DFT results

Compound  Space group  Case  Theory  Remark  net spin magnetization integrated over the cell [Bohr magnetons]  Maximum spin magnetic moment on a single atom [Bohr magnetons]
orthorhombic rubidium copper vanadium sulfide RbCu$_{2}$VS$_{4}$  Ama2, no. 40  P$_{S}$ (next to 2 Cu and 1 V), site fraction 1/16  LDA  doubtful  0.000  0.000